a stack of pseudomorphic Ge on Si0.25Ge0.75(001) (heterointerface 1) was studied in TASK (remark: the same calculation in HSE06 missed its lab check), where its valence band offset (VBM of Ge less that of Si0.25Ge0.75) equals 0.23 eV.
Ge at the Ga position (Ge_Ga) in cubic AsGa (μ_i = μ_i(pure element) for every species) was studied in rev-vdW-DF2 with HSE06 band edges (remark: not checked against measurements), where its formation energy with Fermi level in mid gap equals 0.94 eV and its most stable charge with Fermi level in mid gap equals 1 e.
The reaction Si2H6(g) → SiH3* + SiH3* (dissociative adsorption; SiH3 goes to the As atom and SiH3 to the Si atom) at the two atoms of one dimer (bare Si and bare As) on otherwise H-terminated Si(001)-(2×1) (2.36 nm² supercell) was studied in transition-state theory on rev-vdW-DF2//r2SCAN+rVV10 (remark: r2SCAN+rVV10 missed its lab check on barriers), where its log10 of the rate of crossing the barrier in s⁻¹ (from the gas at 1 Torr, per free site, 400 °C) equals 1.3, its log10 of the rate of crossing the barrier in s⁻¹ (from the gas at 1 Torr, per free site, 600 °C) equals 1.7, its log10 of the rate of crossing the barrier in s⁻¹ (from the gas at 1 Torr, per free site, 800 °C) equals 1.9, its log10 of the rate of crossing the barrier in s⁻¹ (from the gas at 1 Torr, per free site, 1000 °C) equals 2.1, its log10 of the rate constant of crossing the barrier in s⁻¹ (from the adsorbed state, 400 °C) equals 9.3 and its log10 of the rate constant of crossing the barrier in s⁻¹ (from the adsorbed state, 600 °C) equals 10.0.
Within LDA on r2SCAN+rVV10 geometries, a free-standing Hf0.5Zr0.5O2 slab (parent phase: tetragonal P42/nmc, orientation: (100), cation layers: 8) (indexed with a = 3.6 Å, b = 3.6 Å, c = 5.2 Å, alternating Hf/Zr layers, coverage of 5 H2O per 37 Å² surface cell on each side) (remark: not checked against measurements) is found to have an energy relative to the bulk monoclinic (P21/c) phase and free H2O at 0 K of -320.3 meV per cation and an energy of the crystal that it was cut from relative to the bulk monoclinic (P21/c) phase of 84.5 meV per cation.
Within r2SCAN on r2SCAN+rVV10 geometries, a Si atom (in Cl2Si; bonded to 2 Cl, and to O and Ir of the surface) of reacted SiHCl3 (split into Cl2Si (on Ir and O), H (on O) and Cl (on Ir)) on Ir(111) with one fcc-bound O atom per four top-layer Ir atoms (2×2 periodicity) (surface coverage 0.98 nm⁻²) (remark: other products may be lower) is found to have a Bader charge of Si (ground state) of 2.54 e, a Bader charge of Si (with the core hole, counting its charge) of 1.76 e and an adsorbate's gain of Bader electrons with the core hole (which overstates the charge transfer) of 1.34.
the gas-phase reaction InH2Et → InHEt + H was studied in a collision-limit estimate on r2SCAN-D4//PBE0-D3(BJ) (remark: not checked against measurements), where its log10 of an upper bound on the high-pressure rate constant in s⁻¹ (200 °C) equals -14.9, its log10 of an upper bound on the high-pressure rate constant in s⁻¹ (300 °C) equals -9.4 and its log10 of an upper bound on the high-pressure rate constant in s⁻¹ (400 °C) equals -5.5.
Within r2SCAN+SOC, Au2P2Pb [Cmcm, orthorhombic] (at the r2SCAN equilibrium geometry, lattice constants ordered a < c < b) is found to have a ballistic conductance per area (across the (111) plane) of 0.447 ×10¹⁵ S/m².
Within r2SCAN+rVV10, O* on clean Ta(110) (coverage of 0.81 nm⁻²) is found to have a net Bader charge on the adsorbate of -1.27 e, a work function change on adsorption of -0.12 eV and a magnitude of the adsorbate's Hirshfeld spin moment of 0.00 μB.